Simulation summary

- AuSn2Bi in R-3m, (11-20) surface, 6.4 Å film: PET-OMat-S (machine-learned potential) E_surf 0.49 J m⁻²
- Hf2ZrTiTe8, neutral Hf vacancy (V(Hf)) in a sheet, 36-atom host supercell: DFT (r2SCAN) DOS near EF (about ±0.4 eV) 0.348 states/eV per atom
- Be2Zn5S4Se3 in R3m, No. 160: HISS calculated width of the largest electronic gap close to EF 3.615 eV, calculated electronic gap between occupied and empty levels 3.615 eV
- scheelite-type YVO4 in I4_1/a, No. 88, Te atom occupying a vanadium lattice site (Te(V)), 1 in every 4 substituted: DFT (r2SCAN) lattice parameter c 11.16 Å, average distance from the dopant site to its 4 nearest neighbors 1.916 Å, lattice volume change on a per-atom basis 2.875 %
- (100) MgPtIn4 surface in I4/mcm, No. 140, 10.3 Å thick film: hybrid DFT (HSE06) (remark: doubtful: it includes the strain energy of another functional's geometry) E_surf 0.69 J m⁻²
- NbMo3Se8 in P-6m2, No. 187, P atom occupying a Se lattice site (P(Se)) (site 2 of 4), 1 in every 24 substituted: rev-vdW-DF2 substitution energy 1.22 eV
- vacancy-ordered double perovskite Rb2PdI6, K substituting for Rb, 1 in 8: DFT (r2SCAN) calculated electronic gap between occupied and empty levels 0.047 eV
- Hf2ZrC2 in R-3m, No. 166, B atom occupying a C lattice site (B(C)), 1 in every 14 substituted: hybrid DFT (HSE06) DOS near EF (about ±0.4 eV) 0.380 states/eV per atom
- KLiSO4 in P63, neutral O vacancy (2-fold site), 42-atom cell, from the pure elements: DFT (LDA) (remark: doubtful: it includes the strain energy of another functional's geometry) energy of formation 3.60 eV
- (100) CaRh2Al2 surface in P4/mbm, No. 127, 3.7 Å thick film: WC DOS near EF (about ±0.2 eV) 0.667 states/eV per atom
- SrAu4In in F-43m, No. 216, K atom occupying a Sr lattice site (K(Sr)), 25% K doping: BEEF-vdW (remark: doubtful: the k-mesh, or the interpolation on it, may be too coarse) R(589 nm) 64.25 %, real part of the complex refractive index at 589 nm 1.654, k at 589 nm 3.385
- CuTeSeCl in P2_1/c, No. 14, isolated sheet, number of layers: 3: r²SCAN+D3(BJ) ionization potential (IP) 5.41 eV